Simulation summary

nickel orthovanadate in R-3m, ion: Cu, by: interstitial, directions: 1 by a search for hops corrected in HSE06 (with a learned potential, which alone relaxed some or all structures) → HSE06 migration barrier of interstitial Cu along the lowest-energy path 3.11 eV
Ti3Os2Cd2 (001) surface in I4/mmm by r²SCAN → electron work function 3.54 eV
Co4Ge in R-3m by r²SCAN → formation enthalpy 0.00 eV per atom
Au6AlSe2 (001) surface in C2 by RPBE → RPBE adsorption energy of CO -0.16 eV, RPBE adsorption energy of COOH -0.17 eV, DFT-RPBE adsorption energy of CO relative to that of COOH 0.01 eV